Simulation summary

Q: What does DFT (PBEsol) give for Cl$_{6}$CsV [C2/m] (remark: doubtful)?
A: The hole mass (harmonic mean over directions) is 1.926 m_e.

Q: What does PBEsol+D3 give for AuPSr(11-20) [P-6m2] (10.6 Å thick)?
A: The density of states within about 0.2 eV of the Fermi level is 0.134 states/eV per atom.

Q: What does hybrid DFT (HSE06) give for MgPb$_{2}$Se$_{5}$Sn$_{2}$(010) [Imm2] (12.0 Å thick)?
A: The surface energy is 0.08 J/m².

Task: estimate the DFT (PBEsol) result for Pb substituting for Al in Cr3Al [Pm-3n] (1 in 8).
Answer: density of states within about 0.4 eV of the Fermi level 0.696 states/eV per atom